First-principles data

Calculations on the reaction GeH3SiH3(g) → GeH3* + SiH3* (dissociative adsorption) at two bonded surface atoms (bare Si and bare Si) on otherwise H-passivated Si(110) surface (lateral cell size 1.25 nm²) with r2SCAN+rVV10 (remark: this method missed its lab check on barriers; a lower path may exist) yield a forward barrier from the adsorbed state of 0.68 eV, an energy of the transition state with respect to the infinitely separated reactants of 0.10 eV, a reverse barrier height of 2.69 eV and a maximum cumulative rise in energy from any state to a later one on the reaction profile, net of any dips of 0.68 eV.
Calculations on the etch step (*Si)2(*SiH)GeH + HF(g) → (*Si)(*SiH)GeHF + *SiH (HF breaking the Ge-Si back bond) on Si$_{0.5}$Ge$_{0.5}$(100)-(2×1) slab with every dimer atom bonded to a single H (starting geometry around one Ge atom: Ge-H bond of 1.54 Å, Ge-Si bonds of 2.40, 2.41 and 2.44 Å, in a cell of 1.22 nm²) with ωB97M-V//r2SCAN+rVV10 with a CCSD(T) cluster correction (remark: r2SCAN+rVV10 missed its lab check on barriers; a lower path may exist; one random arrangement of the alloy) yield an activation energy E$_a$, referenced to the adsorbed state of 2.23 eV, an E$_{TS}$ relative to the separated reactants of 2.05 eV, an E$_a$,rev of 1.61 eV and an effective activation energy E$_a$,eff (largest uphill climb from any state to a later one) of 2.23 eV.